First-principles data

Within r2SCAN+rVV10, Y2C in Fd-3m is found to have a planar-surface αs of 62 %, a Q_LSP (−ε′/ε″) at 633 nm of 0.00, a reflectance at 633 nm of 36 %, a luminous transmittance in daylight (10 nm film) of 36 %, a difference in reflectivity between polarization directions at a wavelength of 633 nm of 0 points and an average interband ε2 from 800 to 2500 nm of 13.0. Within HSE06, Pb2CdO2I2 in C2/m is found to have a computed min. direct gap of 3.23 eV. Ca₄Hg₃Zn₄F₁₈ in P1̄ was studied in an independent-particle absorption spectrum (r2SCAN, shifted to HSE06's gap), where its 589 nm birefringence equals 0.418, its real part of the complex refractive index at 589 nm equals 1.83 and its computed offset of the absorption edge above Eg equals 0.30 eV. Within r²SCAN, Na₂La₂Ti₃O₁₀ in I4/mmm is found to have a magnetization M of 0.00 μB/atom. HgTaVO₆ in Cm was studied in r2SCAN+D4, where its mean atomic volume equals 12.8 Å3/atom. Within GGA-PBEsol, ThSn₂ in Cmcm is found to have an Allen–Dynes logarithmic average frequency of 11.1 meV and a λ⟨ω²⟩ of 37 meV². Within r2SCAN+rVV10, from the optical spectrum, Sr₅Ag₆Te₂ in R3̄m (wavelength: 633, thickness: 10) is found to have a free-carrier plasma energy of 3.69 eV. CaB3C4N in Pmm2 was studied in a calculation of effective masses (r2SCAN on HSE06's structure, without spin-orbit coupling), where its mean hole effective mass mh* equals 0.41 m0, its m*_DOS,e equals 1.22 m0, its m*e along the lightest axis equals 0.18 m0, its effective electron mass mn* in the direction of largest mass equals 2.00 m0, its energy separation to the next conduction band at the CBM equals 1.42 eV and its hole density-of-states effective mass equals 1.14 m0. Th₃GeC in Cmcm was studied in PBEsol, Reuss's bound at 300 K, where its PBEsol Reuss bulk modulus KR at 300 K equals 90 GPa. Within r2SCAN+rVV10, BeHI in P21/c is found to have a mean atomic volume of 20.8 Å3/atom. ordered Mg₀.₇₅Zn₀.₂₅O in I4/mmm was studied in HSE06, where its E_form equals -2.46 eV per atom. Within r²SCAN, Tc₃Pt₄B₅ in P6̄m2 is found to have an E_form of -0.32 eV per atom. Rb₃Ta₃O₆(BO₃)₂ in P6̄2m was studied in r²SCAN, where its ε∞ equals 4.00, its lowest zone-center optical phonon frequency equals 44 cm⁻¹, its highest Γ-point phonon frequency including LO–TO splitting equals 1375 cm⁻¹ and its mean infrared-active phonon frequency equals 82 cm⁻¹. Within r²SCAN, Pt₂Ga₃ in P3̄m1 is found to have a minimum plasma energy ħω_p over all directions of 3.93 eV, a max. eigenvalue of the ωp tensor of 5.85 eV, an RMS Fermi velocity vF,rms of 8.42 10⁵ m/s, a product of bulk resistivity and electron mean free path of 16.2 10⁻¹⁶ Ω m², a resistivity–mean free path product along the most favorable axis of 13.5 10⁻¹⁶ Ω m² and a product of bulk resistivity and mean free path along the least favourable axis of 27.1 10⁻¹⁶ Ω m². Within r2SCAN, of the electrons alone, at long wavelengths, Ba₂LuCuO₄ in P4/mmm is found to have a refractive index (RI) of 2.063 and an optical anisotropy Δn of 0.008. CaTiN₂ in Pmmn was studied in r2SCAN+rVV10, where its computed band-gap energy equals 1.05 eV. Lu2RuZn in P4/mmm was studied in linear response in r2SCAN, where its electron-phonon mass enhancement parameter λ at the r2SCAN level equals 0.40. Within Boltzmann equation in PET-MAD, on a structure that the potential relaxed and DFT didn't, MgZn₂Se₂S in P3m1 (temperature: 300) is found to have an orientationally averaged κph at T = 300 K from the BTE with MLIP force constants of 13.03 W/m-K, a largest principal value of the lattice thermal conductivity tensor at 300 K (machine learning interatomic potential, phonon BTE) of 15.36 W/m-K, a lowest directional lattice thermal conductivity at 300 K from the Boltzmann transport equation with a machine-learning interatomic potential of 8.38 W/m-K, a κL anisotropy (max/min) at 300 K from the phonon BTE with an ML potential of 1.83, an orientation-averaged phonon thermal conductivity at 300 K excluding phonon-isotope scattering (BTE with MLIP force constants) of 13.72 W/m-K and an average phonon broadening relative to mode frequency at 300 K from the BTE with a machine-learning force field of 0.8 %. Within r²SCAN, MgCoN in P-6m2 is found to have an E_form of -0.34 eV per atom. Nb₂C in P3̄m1 was studied in r²SCAN, where its planar-surface αs equals 45 %, its Q_LSP (−ε′/ε″) at 633 nm equals 0.00, its reflectance at 633 nm equals 54 %, its difference in reflectivity between polarization directions at a wavelength of 633 nm equals 6 points and its principal plasma energy ratio ħω_p,mid/ħω_p,max equals 0.93. Within PBEsol, Reuss's bound at 300 K, ZrBeP in P6₃/mmc is found to have a PBEsol Reuss bulk modulus KR at 300 K of 148.6 GPa. Within an independent-particle absorption spectrum (r2SCAN, shifted to HSE06's gap), K₂TeO₃ in P3̄ (remark: by direct transitions alone, 0.22 eV above the indirect gap) is found to have a photon energy at which the absorption coefficient reaches 1 μm⁻¹ of 4.98 eV. Within r2SCAN+rVV10, RuBi₄I₂ in I4/m is found to have a magnetization M of 0.00 μB/atom. KAuMoO4 in Cmcm was studied in r2SCAN+rVV10, where its E_form equals -1.62 eV per atom. Within r²SCAN, LaSnSbO₆ in P312 (temperature: 300, carriers: electrons, doping: 19) is found to have an ε∞ (AMSET input) of 3.7, an ε_static as supplied to AMSET of 13.6, an effective polar optical phonon energy of 49 meV and a P-wave modulus (AMSET input) of 218 GPa. CsH in Pm3̄m was studied in r2SCAN+rVV10, where its E_form equals -0.30 eV per atom. Experimentally, CsH (cubic, Fm-3m) has a formation enthalpy of -50 kJ/mol. AgSbCl6 in R-3 was studied in r2SCAN+rVV10, where its magnetization M equals 0.00 μB/atom. Within r²SCAN, TiRuRhIn in R3̄m is found to have a magnetization M of 0.00 μB/atom. Y₂CI₂ in R3̄m was studied in HSE06, where its computed band-gap energy equals 1.19 eV. Within r2SCAN+rVV10, averaged at 300 K, KLaHg₂Se₄ in P3̄m1 is found to have a mean hole effective mass mh* of 0.73 m0. LiUO₂(BO₃) in P1̄ was studied in r2SCAN+rVV10, where its E_form equals -2.89 eV per atom. Within r²SCAN, RbZn(SO₄)Cl in P2₁/c is found to have a mass per unit volume of 3.21 g/cm³, a formation energy with respect to competing phases of -23 meV atom⁻¹ and an E_coh per atom of 4.01 eV per atom.